Calculated properties

formula; space group; system; theory; result
AgMnF5; C2/c; -; r2SCAN+U; "4d orbital population per Ag atom (occupied states) 9.6; band center ε_4d − EF of occupied Ag states -1.67 eV; 3d orbital population per Mn atom (occupied states) 4.6; band center ε_3d − EF of occupied Mn states -4.73 eV; 2p orbital population per F atom (occupied states) 5.6; band center ε_2p − EF of occupied F states -4.18 eV"
NaTlFeCl5; C2/c; -; r2SCAN+U+rVV10; E_form -1.31 eV/atom
SrCa2GaO; P4/mmm; -; r²SCAN; "nearest-neighbour bond length d(Ca–O) 2.38 Å; nearest-neighbour bond length d(Sr–O) 2.59 Å; nearest-neighbour bond length d(Sr–Ga) 3.37 Å"
MgZr2Pd3; P-3m1; -; r²SCAN; "400–700 nm absorption cross section per volume of a sphere in water in the small-particle limit 24 μm²/μm³; 700–1350 nm absorption cross section per volume of a sphere in water in the small-particle limit 6.8 μm²/μm³"
Y10NiZn3; P6_3/mmc; -; r²SCAN; "4d orbital population per Y atom (occupied states) 2.2; band center ε_4d − EF of occupied Y states -1.23 eV; 3d orbital population per Ni atom (occupied states) 8.8; band center ε_3d − EF of occupied Ni states -2.41 eV; 3d orbital population per Zn atom (occupied states) 9.9; band center ε_3d − EF of occupied Zn states -6.98 eV"
B8P4Br6; P-1; -; r2SCAN+rVV10; "2p orbital population per B atom (occupied states) 2.3; 3p orbital population per P atom (occupied states) 3.0; 4p orbital population per Br atom (occupied states) 5.2; mean energy of the filled bromine 4p states measured from the valence band edge -2.09 eV"
TiTaNi; Fmmm; -; r²SCAN; "N(EF) with SOC 0.99 per eV per atom; cohesive energy per atom with spin-orbit coupling (SOC) 5.84 eV/atom"
PbAl12O19; P63/mmc; -; r²SCAN; energy separation ΔE to the next valence band 0.00 eV
Cs3UI6; P4_2/m; -; r2SCAN+U; "nearest-neighbour bond length d(U–I) 3.14 Å; nearest-neighbour bond length d(Cs–I) 3.86 Å"
TlSeS; C2; -; r2SCAN+rVV10; energy separation ΔE to the next valence band 0.63 eV
Au2BiSb3; R-3; -; r2SCAN+rVV10; electronic DOS at the Fermi energy 0.39 per eV per atom
Fe2RuPt8; C2/m; Mössbauer signal from 99Ru nuclei; r²SCAN; "Ru Mössbauer isomer shift with respect to ruthenium metal -0.44 mm/s; ruthenium nuclear quadrupole coupling e²Qq 0.18 mm/s; ruthenium electric field gradient (Vzz) 2.29 ×10²¹ V/m²; EFG asymmetry (Ru) 0.16"
Cs4Bi2O5; Cm; -; r2SCAN+rVV10; "formation energy relative to the convex hull 28 meV per atom; cohesive energy per atom 3.54 eV/atom; density 5.74 g/cm³; formation energy per atom including spin-orbit coupling -1.450 eV/atom"
NH4TiOF3; Pma2; -; r2SCAN+rVV10 shifted to the HSE06 gap; "photon energy hν at the 1 per micron onset of direct absorption 4.57 eV; calculated energy difference ΔE (absorption onset minus band gap) 0.01 eV; photon energy hν at the 10 per micron onset of direct absorption 4.57 eV; direct-transition absorption coefficient α(589 nm) 0.00 per μm; ideal PCE at 0.5 μm absorber thickness (direct transitions only) 0.0 %"
Mg2P2Se6; C2/m; -; r2SCAN+rVV10; "average Bader volume of Mg 6.1 Å3; average Bader volume of P 14.5 Å3; average Bader volume of Se 33.3 Å3"
LaAg3Ga2; C2/m; -; r²SCAN; "nearest-neighbour spacing d(Ga–Ga) 2.43 Å; nearest-neighbour bond length d(Ag–Ga) 2.60 Å; nearest-neighbour bond length d(La–Ga) 3.22 Å"